Simulation summary

otherwise H-covered Si(001)-2×1, band of the scissor of BH2 bonded to Ge and Si (one mode per cell) at the reacting site after the step BH3(g) → BH2* + H* (at the two atoms of one dimer (bare Si and bare Ge)), 2.4 nm² cell by PBEsol (remark: not checked against measurements; the product may have lower forms; rough, from few k-points) → infrared band strength per cell, summed over the two in-plane axes 34 km/mol
α-cristobalite SiO2(101) surface with 4.9 single silanol groups per nm², band of the antisymmetric Si-Cl stretch of Cl bonded to Si (mixed with the skeletal bend at Si bonded to C, two Cl and O; one mode per cell) at the reacting site after the step O-H* + Si(nPr)Cl3 → O-Si(nPr)Cl2* + HCl, A_cell = 1.6 nm² by rev-vdW-DF2 (remark: not checked against measurements; the product may have lower forms) → per-cell infrared absorption intensity for light polarized normal to the surface 4.9 km/mol
β-Si3N4(0001) (NH2: 6.0 nm⁻², NH: 6.0 nm⁻²), band of the rock of NH2 bonded to Si (the lower in wavenumber of 2 such; one mode per cell) at the reacting site after the step N-H* + HfCp(NMe2)3 → N-Hf(C5H5)(NMe2)2* + HNMe2, A_cell = 1.5 nm² by PBEsol (remark: not checked against measurements; the product may have lower forms; less sure, as it couples to atoms that were held) → per-cell infrared absorption intensity for light polarized normal to the surface 1.3 km/mol